| Crystal | Case | Method | Conduction band minimum below the vacuum level [eV] |
|---|---|---|---|
| InI | film, in (010) orientation,, thickness ~12 Å, Na replacing the outermost In atoms | r2SCAN | 2.46 |